Calculated properties

r²SCAN + SOC predicts that MnCo3P4 [Pm] has a MCA constant of 0.028 MJ/m³, a MCA energy of 0.016 meV per magnetic atom and a spin magnetization μ₀M of 0.07 T.

HSE06 hybrid DFT predicts that Ag3UBr2F6 [C2/m] has a calculated minimum vertical gap between the valence and conduction bands of 2.94 eV.

r²SCAN + SOC gives Cu(C4H4N2)(SCN) [P21] a spin splitting of the valence band of 4 meV and a magnitude of the conduction-band spin splitting of 0.00 meV.

r2SCAN meta-GGA gives FrSc(CO3)2 [C2/c] a Sc 3d electron count per atom (filled states) of 1.2, an occupied Sc 3d band centre relative to the VBM of -3.96 eV, a C 2p electron count per atom (filled states) of 1.4, an occupied C 2p band centre relative to the VBM of -6.17 eV, an O 2p electron count per atom (filled states) of 4.8 and an occupied O 2p band centre relative to the VBM of -3.14 eV.

r2SCAN meta-GGA gives BaInSn4 [F-43m] a cell volume per atom of 30.5 Å^3/atom.

r²SCAN+U gives BiMnCr2O8 [Cmmm] a magnetic moment on the manganese atom of -2.45 Bohr magnetons and a magnetic moment on the chromium atom of 2.14 Bohr magnetons.

r2SCAN meta-GGA gives Ra2PuTiO6 [Fm-3m] a NN Ti–O separation of 2.00 Å, a NN Pu–O separation of 2.23 Å and a NN Ra–O separation of 2.99 Å.

r2SCAN meta-GGA predicts that Na2Cu2Si4O11·2H2O [P-1] has an elastic constant C44 of 21.5 GPa, an elastic constant C55 of 44.5 GPa, an elastic constant C66 of 46.8 GPa, an elastic constant C14 of 4.2 GPa, an elastic constant C15 of -17.6 GPa and an elastic constant C16 of 1.7 GPa.

r2SCAN meta-GGA gives Ho3In5 [Cmcm] a minimum In–In interatomic distance of 3.00 Å and a NN Ho–In separation of 3.08 Å.

r2SCAN meta-GGA predicts that Cs5InPb8 [R-3m] has an avg. Bader charge (Cs) of 0.70 e, an avg. Bader charge (In) of -0.02 e and an avg. Bader charge (Pb) of -0.43 e.

r2SCAN meta-GGA predicts that InAl2CrS6 [C2/c] has a NN Al–S separation of 2.23 Å, a NN Cr–S separation of 2.42 Å and a NN In–S separation of 2.57 Å.

r²SCAN+rVV10 predicts that BaSn2GeBr8 [P2/m] has an electron band mass of 0.70 mₑ.

r2SCAN meta-GGA predicts that MoNi5 [P-62m] has a resistivity × MFP, worst axis of 11.0 ×10⁻¹⁶ Ω m² and a degree of transport spin polarisation of -1 %.

r2SCAN meta-GGA gives Ca2TlN [Cmcm] a cell volume per atom of 22.2 Å^3/atom.

r²SCAN+rVV10 gives C3H7NO2 [P212121] an energy above the ground-state hull of 116 meV per atom, an E_coh of 4.34 eV/atom and a density ρ of 1.42 g/cc.

r²SCAN+rVV10 gives RbZnScSe3 [Cmcm] a calculated minimum vertical gap between the valence and conduction bands of 2.00 eV.

r²SCAN+U gives Nd3Ti4O12 [Pnma] a cell volume per atom of 12.1 Å^3/atom.

r2SCAN meta-GGA predicts that LiScPaS4 [Imma] has a modulus of the Pa atomic spin moment with SO coupling of 0.80 Bohr magnetons and a total spin magnetic moment with spin-orbit coupling of 0.92 μB per formula unit.

r2SCAN meta-GGA predicts that CaZnOSe [P63mc] has a shear modulus of elasticity of 33.4 GPa, an elastic modulus of 86.4 GPa, a Poisson ratio of 0.29, a density ρ of 4.45 g/cc, a B of 68.0 GPa and a universal anisotropy index A^U of 0.07.

r²SCAN+rVV10 predicts that MgBeSn2As4 [I-4] has an in-plane (ab) electron effective mass of 0.17 mₑ and an electron effective mass along the c axis of 0.29 mₑ.

r2SCAN meta-GGA predicts that AlB2-type UB2 has an imaginary part of the interband dielectric function at 0.5 eV of 47, an imaginary part of the interband dielectric function at 0.75 eV of 40, an imaginary part of the interband dielectric function at 1 eV of 45, an imaginary part of the interband dielectric function at 1.25 eV of 42, an imaginary part of the interband dielectric function at 1.5 eV of 38 and an imaginary part of the interband dielectric function at 2 eV of 38.

r2SCAN meta-GGA predicts that Zr2Rh2In3 [C2/m] has an avg. Bader charge (Zr) of 1.55 e, an avg. Bader charge (Rh) of -1.49 e and an avg. Bader charge (In) of -0.04 e.

r2SCAN meta-GGA predicts that CoPt12Cu3 [P4/mmm] has a NN Co–Pt separation of 2.73 Å, a NN Pt–Cu separation of 2.73 Å and a minimum Pt–Pt interatomic distance of 2.73 Å.

r2SCAN meta-GGA predicts that Y2Ir3Al9 [Cmcm] has an imaginary part of the interband dielectric function at 3 eV of 18 and an imaginary part of the interband dielectric function at 5 eV of 10.

r2SCAN meta-GGA predicts that YMgNi2Ge2 [P-3m1] has an avg. Bader charge (Y) of 1.73 e, an avg. Bader charge (Mg) of 1.61 e, an avg. Bader charge (Ni) of -0.71 e and an avg. Bader charge (Ge) of -0.96 e.

HSE06 hybrid DFT gives EuMgH4 [Cmc21] a calculated minimum vertical gap between the valence and conduction bands of 1.99 eV.

r2SCAN meta-GGA predicts that Ag6Zn5Ga [Cmmm] has a NN Ag–Zn separation of 2.71 Å and a NN Ag–Ga separation of 2.74 Å.

r2SCAN meta-GGA predicts that Mo2RhPt [Pmm2] has a resistivity × MFP, worst axis of 12.6 ×10⁻¹⁶ Ω m².

r²SCAN+U gives Co3(AsO4)2 [I-4] a calculated energy band gap of 2.54 eV.

r2SCAN meta-GGA gives In5Ga4 [C2/m] an absorption cross section per particle volume (C_abs/V) for a small sphere immersed in water, 400 to 700 nm of 4.4 μm²/μm³ and an absorption cross section per particle volume (C_abs/V) for a small sphere immersed in water, 700 to 1350 nm of 1.3 μm²/μm³.

r²SCAN+rVV10 gives C8H6Cl2Cu2N4 [P21/c] a m*_DOS,h of 17 mₑ, a valence band effective density of states Nv at 300 K of 1.7e+21 cm^-3 and a VB1–VB2 splitting of 0.00 eV.

r2SCAN meta-GGA gives Y4GaSb [C2/c] a magnetic moment on the gallium atom of -0.05 Bohr magnetons and a magnetic moment on the antimony atom of -0.05 Bohr magnetons.